Computed values

VN(100)/single-layer MoSi<sub>2</sub>N<sub>4</sub> contact by r2SCAN+rVV10 with HSE06 band edges (remark: this method failed a lab check: a barrier's change between two contacts, against spectra) => electron barrier 0.127 eV, hole barrier 2.25 eV
trigonal HfTe<sub>2</sub>(0001)/cubic AlAs(111)B interface, fit 3 by r2SCAN+rVV10 with HSE06 band edges (remark: this method failed a lab check: a barrier's change between two metals on one substrate) => electron barrier 1.77 eV, hole barrier 0.206 eV
fcc Pt(111)/vacancy-ordered double perovskite Cs<sub>2</sub>ZrCl<sub>6</sub>(111) interface by r2SCAN+rVV10 with HSE06 band edges (remark: this method failed a lab check: a barrier's change between two metals on one substrate) => electron barrier 1.98 eV, hole barrier 2.95 eV
Sb contact on GaP(100) by r2SCAN with HSE06 band edges (remark: this method failed a lab check: a barrier's change between two contacts on one III–V crystal; this method failed a lab check: a barrier's change between two nitrides or other such compounds on Si or Ge) => electron barrier 1.35 eV, hole barrier 0.887 eV
Ru contact on Si(111) by r2SCAN with HSE06 band edges => electron barrier 0.597 eV, hole barrier 0.522 eV [experimental value: Ru on Si: Schottky barrier for electrons 0.76 eV (300 K, n-type; average where reported values spread)]
orthorhombic SrRuO<sub>3</sub>(100)/orthorhombic Sr<sub>2</sub>Nb<sub>2</sub>O<sub>7</sub>(010) interface by r2SCAN+rVV10 with HSE06 band edges (remark: this method failed a lab check: a barrier's change between two metals on one substrate) => electron barrier 0.166 eV, hole barrier 3.89 eV
fcc Pt(110)/orthorhombic V<sub>2</sub>MoO<sub>8</sub>(010) interface by r2SCAN+rVV10 with HSE06 band edges (remark: this method failed a lab check: a barrier's change between two metals on one substrate) => electron barrier -0.0192 eV, hole barrier 1.97 eV
fcc Au(100)/orthorhombic SrHfO<sub>3</sub>(010) interface by r2SCAN+rVV10 with HSE06 band edges (remark: this method failed a lab check: a barrier's change between two metals on one substrate) => electron barrier 2.85 eV, hole barrier 2.90 eV
monolayer ZrSe2 on Pt(111) by r2SCAN+rVV10 with HSE06 band edges (remark: the sheet didn't stay whole; this method failed a lab check: a barrier's change between two contacts, against spectra) => electron barrier 0.506 eV, hole barrier 0.536 eV
Mo(110) on Y2Si2O7(110) (thortveitite structure) by r2SCAN+rVV10 with HSE06 band edges => electron barrier 1.95 eV
Fm-3m Au(111) on P2/c LuTaO4(010) by r2SCAN+rVV10 with HSE06 band edges (remark: this method failed a lab check: a barrier's change between two metals on one substrate) => electron barrier 1.74 eV, hole barrier 3.97 eV
rhombohedral LaCuO<sub>3</sub>(11-20)/cubic ZnS(110) interface by r2SCAN+rVV10 with HSE06 band edges (remark: this method failed a lab check: a barrier's change between two metals on one substrate) => electron barrier 2.95 eV, hole barrier 0.451 eV
ZrC on CdS(10-10) by r2SCAN with HSE06 band edges (remark: this method failed a lab check: a barrier's change between two contacts on one III–V crystal; this method failed a lab check: a barrier's change between two nitrides or other such compounds on Si or Ge) => electron barrier -0.214 eV, hole barrier 2.38 eV
Fm-3m Ir(111) on F-43m CdS(111)A by r2SCAN+rVV10 with HSE06 band edges (remark: this method failed a lab check: a barrier's change between two metals on one substrate) => electron barrier 1.10 eV, hole barrier 1.01 eV
P63/mmc Hf(0001) on R-3c Al2O3(0001) by r2SCAN+rVV10 with HSE06 band edges (remark: this method failed a lab check: a barrier's change between two metals on one substrate) => electron barrier 3.77 eV, hole barrier 4.43 eV
hexagonal Ti(0001)/hexagonal perovskite Ba<sub>5</sub>Ta<sub>4</sub>O<sub>15</sub>(0001) interface by r2SCAN+rVV10 with HSE06 band edges (remark: this method failed a lab check: a barrier's change between two metals on one substrate) => electron barrier 0.421 eV, hole barrier 3.93 eV
orthorhombic Mo<sub>2</sub>C(010)/hexagonal GaN(10-10) interface by r2SCAN+rVV10 with HSE06 band edges (remark: this method failed a lab check: a barrier's change between two metals on one substrate) => electron barrier 0.699 eV, hole barrier 2.50 eV
YSi on BeTe(001) by r2SCAN with HSE06 band edges (remark: this method failed a lab check: a barrier's change between two contacts on one III–V crystal; this method failed a lab check: a barrier's change between two nitrides or other such compounds on Si or Ge) => electron barrier 1.26 eV, hole barrier 1.15 eV
P63/mmc Sr(0001) on Fm-3m LiF(100) by r2SCAN+rVV10 with HSE06 band edges (remark: this method failed a lab check: a barrier's change between two metals on one substrate) => electron barrier 4.30 eV, hole barrier 7.55 eV
TiSi<sub>2</sub>(010) [Cmcm]/rhombohedral Tl<sub>2</sub>O(0001) interface by r2SCAN+rVV10 with HSE06 band edges (remark: this method failed a lab check: a barrier's change between two metals on one substrate) => electron barrier -0.243 eV, hole barrier 1.21 eV
Re contact on ZnS(001) by r2SCAN with HSE06 band edges (remark: this method failed a lab check: a barrier's change between two contacts on one III–V crystal; this method failed a lab check: a barrier's change between two nitrides or other such compounds on Si or Ge) => electron barrier 1.53 eV, hole barrier 1.83 eV
Pm-3m LaSn3(100) on Fm-3m NaF(100), fit 2 by r2SCAN+rVV10 with HSE06 band edges (remark: this method failed a lab check: a barrier's change between two metals on one substrate) => electron barrier 2.29 eV, hole barrier 6.55 eV
monolayer ZrSe3 on W(111) by r2SCAN+rVV10 with HSE06 band edges (remark: the sheet didn't stay whole; this method failed a lab check: a barrier's change between two contacts, against spectra) => electron barrier 0.230 eV, hole barrier 0.994 eV
perovskite Ti<sub>3</sub>AlC(100)/rock-salt MgO(100) interface by r2SCAN+rVV10 with HSE06 band edges (remark: this method failed a lab check: a barrier's change between two metals on one substrate) => electron barrier 2.19 eV, hole barrier 4.51 eV